DFT results

KAgSiF6 (P312), Mg_{Ag} defect, 1-in-6 replacement by mTASK (remark: doubtful: the result may have an error that comes from the set-up or the analysis) -> largest local magnetic moment (spin contribution) 0.206 μ_B
ErAgW2O8 (C2/m) by MS1 -> largest local magnetic moment (spin contribution) 2.905 μ_B
CuAlF6(11-20) slab (R-3), 9.7 Å thick by PBEsol -> largest local magnetic moment (spin contribution) 1.091 μ_B
NaPrO2 (I41/amd) by PBE0 -> largest local magnetic moment (spin contribution) 1.893 μ_B